First-principles data

| compound | symmetry | experiment | method | remark | formation energy from the elements [eV/atom] |
|---|---|---|---|---|---|
| Mg2Zn3S4Se | R3m | - | PET-OMAD-S (machine-learned potential) | - | -1.0 |
| Co3FeMnNi3 | R-3m, No. 166 | - | GGA-PBE | doubtful: it includes the strain energy of another functional's geometry | 0.0 |
| Zr3InN4 | Pm-3m | - | GGA-PBEsol | - | -1.3 |
| In2N5Sc2Y | Amm2, No. 38 | - | PET-OMAD-S (machine-learned potential) | - | -1.1 |
| BiGaInSb | R3m, No. 160 | - | r²SCAN | doubtful | -0.1 |
| BaSnCO | P3m1 | - | SCAN | doubtful: it includes the strain energy of another functional's geometry | -0.7 |
| ZnB2CGe | Pmn21 | - | GGA-PBEsol | - | 0.5 |
| CoO6SbTi | P42nm, No. 102 | - | PBE+U | - | -2.2 |
| AuMn2Pd | Pmmm, No. 47 | - | GGA-PBE | - | -0.2 |
| BiInNi2O6 | R3, No. 146 | - | WC | doubtful: it includes the strain energy of another functional's geometry | -1.1 |
| Al4InN5 | R3m, No. 160 | - | GGA-PBEsol | - | -1.1 |
| AlB5P6 | Cm, No. 8 | - | AM05 | doubtful: it includes the strain energy of another functional's geometry | -0.3 |
| Mo2PS2 | R-3m, No. 166 | - | PBE+D3(BJ) | - | -0.6 |
| GeSnTe2 | Pmn21, No. 31 | - | DFT-LDA | doubtful: it includes the strain energy of another functional's geometry | -0.1 |
| Ni5P4Ti3 | Pm, No. 6 | - | GGA-PBE | - | -0.9 |
| CMoTi | P3m1, No. 156 | - | MACE-MPA-0 (machine-learned potential) | - | -0.5 |
| Al3PAsSb | Cm | - | GGA-PBEsol | doubtful: it includes the strain energy of another functional's geometry | -0.3 |
| PbF2 | P42/mnm | PbF2 (phase not stated): formation enthalpy -159.5 kcal/mol, or -2.306 eV/atom (298 K) | PET-MAD-S 1.6 (machine-learned potential) | - | -2.5 |
| HfVO4 | P21/c | - | LAK | doubtful: it includes the strain energy of another functional's geometry | -3.3 |
| WAg | Cmmm | - | MACE-MPA-0 (machine-learned potential) | doubtful: it relaxed to a cell whose proportions differ from the given one's by over 8% | 0.7 |
| BaO6PbSn2 | P4/mmm, No. 123 | - | SevenNet-l3i5 (machine-learned potential) | - | -1.8 |
| Ta3C2Si | P-3m1 | - | GGA-PBEsol | doubtful: it includes the strain energy of another functional's geometry | -0.5 |
| Al5InN6 | P31m, No. 157 | - | PET-OMAD-S (machine-learned potential) | - | -1.2 |
| L10 GaMn | P4/mmm, No. 123 | - | GGA-PBEsol | not the ground state | 0.0 |